Compound; Case; Functional; Remark; Distance from the Na atom to its nearest neighbour, O (charge -1) [Å]
monoclinic hafnium oxide; Na in an interstitial position (Naᵢ); HSE06; this charge state isn't settled; 2.04